Computed values

Crystal, Space group, System, Theory, Remark, Electron work function [eV]
(10-11) Mo2O3 surface, No. 167, 9.7 Å thick film, DFT (r2SCAN), -, 3.94
SrAg2GaS4, -, "slab cut parallel to the (100) plane, film thickness ~10 Å, plane indexed on the ordered lattice", rev-vdW-DF2, -, 6.14
(001) CaLaSi2 surface, No. 63, 16.4 Å thick film, hybrid DFT (HSE06), -, 3.70
GeSSe, -, "As substituting for Se in a sheet, 12.5% As", DFT (LDA), doubtful, 4.41
SrAgCu, -, "slab cut parallel to the (11-20) plane, ≈11 Å thick, Ag → Pd substitution at the outermost Ag sites", hybrid DFT (HSE06), -, 3.08
(010) La2NiAu2 surface, No. 12, 4.0 Å thick film, AM05, -, 1.72
(101) Sc3PtNi2 surface, No. 123, 12.0 Å thick film, DFT-PBEsol, -, 3.56
Hf2TiTe6, -, ultrathin sheet, hybrid DFT (HSE06), doubtful, 4.84
(0001) Ru2Co surface, No. 164, 12.6 Å thick film, DFT (r2SCAN), doubtful, 5.19
In2PbF4, -, "neutral Pb antisite on the In site (Pb_In) in a sheet, 28-atom host supercell", vdW-DF2, doubtful, 3.08
(001) Zr2TaGe6 surface, No. 21, 6.9 Å thick film, HISS, -, 3.87
(100) Sr2Pd2Ga surface, No. 43, 5.1 Å thick film, DFT-PBEsol, -, 2.86
CoNiCu3, R3m, "(11-20) surface, 3.7 Å film", HISS, doubtful, 4.22
(100) NiIn3 surface, No. 136, 10.1 Å thick film, DFT (r2SCAN), -, 4.12
(100) Pt4CuAl3 surface, No. 69, 9.9 Å thick film, DFT (LDA), -, 4.97
W2Co, I4/mcm, "(101) surface, 7.4 Å film", DFT (r2SCAN), "doubtful: the cells may differ in a second way, such as a distortion that only some of them made, so their differences needn't come from the stated change", 4.81
(110) Mg3Sc4Ru surface, No. 123, 11.4 Å thick film, DFT (r2SCAN), -, 3.56
(10-10) Sc3IrGa2Al3 surface, No. 189, 23.0 Å thick film, hybrid DFT (HSE06), -, 3.68
(100) MgAgCu2 surface, No. 139, 5.8 Å thick film, SCAN+rVV10, "doubtful: the k-mesh, or the interpolation on it, may be too coarse", 4.19
(11-20) Ti4NiGaN2 surface, No. 187, 7.4 Å thick film, r2SCAN+rVV10, -, 3.31
(100) Ti2ZnAl3 surface, No. 65, 5.8 Å thick film, HSE12s, -, 4.12
(100) HfPdCuSi2 surface, No. 119, 7.5 Å thick film, hybrid DFT (HSE06), -, 4.28
Co3PtPd2, -, "slab cut parallel to the (100) plane, slab thickness of about 11 Å, indexed in the ordered cell, Pd atoms nearest the surface replaced with Cu", DFT-PBEsol, -, 4.56
ScZrBi, -, "slab cut parallel to the (001) plane, slab thickness of about 8 Å, indexed in the ordered cell, Sc atoms nearest the surface replaced with Li", HSE12s, -, 3.94